DFT results

[r2SCAN+U] alpha-FeNaO2: bulk modulus = 128 GPa
[HSE06] YGd3O6 (No. 148): computed smallest direct band-gap energy Eg,dir = 5.52 eV
[r2SCAN] Li8Te2O9 (No. 2): bulk modulus = 55 GPa
[HSE06] ReIn6O12 (No. 148): ΔEf = -1.57 eV per atom
[r2SCAN] Ru3Ba6O14 (No. 143): magnetic moment per atom = 0.00 μ_B/atom
[r2SCAN] NiYSi2 (No. 63), (100)-oriented surface, without spin polarization: work function φ = 4.20 eV
[r2SCAN] InZnGeAs3 (No. 8), (010)-oriented surface: non-dissociative H2 adsorption energy with the r2SCAN functional = -0.05 eV
[r2SCAN] La7LuNb24O72 (Cm): computed VBM–CBM gap = 2.35 eV
[r2SCAN+rVV10] SnHgAg2Te3S (No. 8): modulus of elasticity in shear = 13 GPa, elastic modulus = 34 GPa
[r2SCAN] MnSiF6 (No. 148): magnetic moment per atom = 0.00 μ_B/atom
[r2SCAN] Ga2Fe3Ge4 (No. 63): lowest antisite pair formation energy = 0.10 eV
[r2SCAN] Co2FeB (No. 62), (011)-oriented surface: γ_surf = 2.67 J m-2